Task: estimate the PBEsol result for CdZn3Se3Te in Imm2.
Answer: formation energy from the elements -0.55 eV/atom

Task: estimate the HSE06 result for RuPd3Ir2Si3 in Cm.
Answer: electronic DOS in a window of about ±0.4 eV centered on the Fermi energy 0.446 states/eV per atom